When a MnP-type IrSi(0 1 0) slab in Pnma, No. 62 (slab thickness = 9.7 Å) is calculated with r2SCAN+SOC (remark: doubtful: it includes the strain energy of another functional's geometry), the surface energy is 2.03 J m⁻².
When P substituting for Sb in V6GeSb in Pm-3 (1 in 4) is calculated with r2SCAN+SOC, the D(E) averaged from about 0.4 eV below to about 0.4 eV above EF is 1.000 states/eV per atom.
When Rb2LiCrBr6 in P-3m1, No. 164 is calculated with HSE06, the volume per atom is 31.5 Å3/atom.
When a CaPtGa2(0 1 0) slab in Cmcm, No. 63 (slab thickness = 10.1 Å) is calculated with SevenNet-0 (machine-learned potential), the surface energy is 0.49 J m⁻².
When a neutral selenium monovacancy (site 7 of 7) in In4Ga4Se7Te in P1, No. 1 (supercell size: 32 atoms, reference: pure elements) is calculated with MACE-MPA-0+D3(BJ) (machine-learned potential), the formation energy is 2.50 eV.
We ran HLE16 on a neutral H interstitial in Bi2WO6 in P42/mnm (36-atom cell) (remark: doubtful: differences from other cells or methods may come from unequal k-meshes, smearings or other settings) and found that its max. atomic spin moment ms is 0.420 μB.
When niobium-site vanadium in A15 Nb3Au (x_V = 4.17%) is calculated with r2SCAN+D3(BJ), the D(E) averaged from about 0.4 eV below to about 0.4 eV above EF is 1.084 states/eV per atom, the spin polarization around the Fermi energy is 5.56 %, the total spin magnetic moment of the cell is 6.217 μB and the max. atomic spin moment ms is 1.548 μB.
We ran WC on Bi substituting for Sb in SrBeSbH in P3m1 (1 in 9) (remark: doubtful: it includes the strain energy of another functional's geometry) and found that its substitutional energy is 0.53 eV.
We ran LDA on a neutral potassium monovacancy in ordered Cs0.75K0.25Cl in Cmmm, No. 65 (32 atoms per supercell) (remark: doubtful: the moment doesn't fit the electron count, so bands are partly filled on this k-mesh) and found that its total spin magnetic moment of the cell is 0.806 μB and its max. atomic spin moment ms is 0.081 μB.
When CdGaAsS in R3m, No. 160 is calculated with PBEsol, the volume per atom is 23.6 Å3/atom.
We ran LDA on a two-dimensional (2D) nanosheet of CdCl2 in R-3m, No. 166 (N = 3 layers) and found that its IP is 8.10 eV.
We ran PET-OMat-S (machine-learned potential) on Sc3PtGa5 in P-62m and found that its volume per atom is 17.9 Å3/atom.
When a (110) slab of CaMgAuIn (approximately 12 Å thick, indexed in the ordered unit cell, with Al on the outermost In sites) is calculated with HSE06, the calculated band gap is 0.00 eV.
When ScHfCu in I4mm is calculated with PBEsol, the volume per atom is 18.4 Å3/atom.
We ran r2SCAN on silicon-site lead in Sc5Si3 in P63/mcm, No. 193 (substituted fraction x = 1/12) and found that its substitutional energy is 0.85 eV.
We ran HSE06 on a (100) slab of CaPd2InGa (approximately 9 Å thick, indexed in the ordered unit cell, with Sn on the outermost Ga sites) and found that its calculated band gap is 0.00 eV.
We ran r2SCAN on Nb2CP MAX phase and found that its enthalpy of formation is -0.92 eV per atom.
We ran LDA on a two-dimensional (2D) nanosheet of FePbO3 in R-3, No. 148 (N = 2 layers) and found that its net magnetization is 0.40 μB per atom.
We ran rMS-RPBEl on tin-site bismuth in Cu2CdSnS2Se2 in Fmm2, No. 42 (substituted fraction x = 1/4) (remark: doubtful: it includes the strain energy of another functional's geometry) and found that its substitutional energy is 1.05 eV.
We ran TPSSh on KNbO3 in Amm2 and found that its calculated largest spacing between adjacent energy levels near the Fermi level is 2.974 eV and its calculated HOMO-LUMO energy gap ΔEHL is 2.974 eV.
When a neutral phosphorus monovacancy (site 1 of 2) in Ga3Al2P3Sb2 in Cm, No. 8 (supercell size: 30 atoms, reference: pure elements) is calculated with LDA (remark: doubtful: it includes the strain energy of another functional's geometry), the formation energy is 3.57 eV.
When the (100) surface of Cu2AlBS4 in I-4 (5.1 Å film) is calculated with LDA (remark: doubtful: it includes the strain energy of another functional's geometry), the surface energy is 0.96 J m⁻².
When iridium-site palladium in PuIr3B2 in P6/mmm, No. 191 (substituted fraction x = 1/18) is calculated with PBEsol (remark: doubtful), the D(E) averaged from about 0.4 eV below to about 0.4 eV above EF is 1.126 states/eV per atom, the spin polarization around the Fermi energy is 73.24 %, the total spin magnetic moment of the cell is 30.12 μB and the max. atomic spin moment ms is 4.798 μB.
When Fe5Ni3 in Cmmm, No. 65 is calculated with PBEsol, the D(E) averaged from about 0.4 eV below to about 0.4 eV above EF is 1.170 states/eV per atom, the spin polarization around the Fermi energy is -11.26 % and the max. atomic spin moment ms is 2.448 μB.